CaAgF4 (space group I41/a), (110) surface, 8.1 Å film; OFR2; electron affinity 6.94 eV
ZnCu2Br4 (space group I-42m), (1 0 1) surface, film 14.9 angstroms in thickness; r2SCAN meta-GGA; electron affinity 3.67 eV
MgCu2SiSe3Te (space group Cm), (010) surface, 8.2 Å film; PBEsol+U; electron affinity 3.93 eV
SrS3 (strontium trisulfide) (space group Aea2), (0 1 0) surface, film 8.1 angstroms in thickness; DFT (PBEsol); electron affinity 3.61 eV
InZnAuBa (space group R3m), (11-20) surface, film 4.5 angstroms in thickness; HSE06 hybrid DFT (remark: doubtful: this k-mesh is coarse for a metal); electron affinity 3.37 eV
InCuSTe (space group Cc), (0 1 0) surface, film 4.1 angstroms in thickness; HSE06 hybrid DFT; electron affinity 3.41 eV
HfZnN2 (space group P3m1), (11-20) surface, film 4.8 angstroms in thickness; HSE12; electron affinity 1.91 eV
Ag2B2SSe3 (space group C2), (1 0 0) surface, film 9.0 angstroms in thickness; HSE06 hybrid DFT; electron affinity 3.66 eV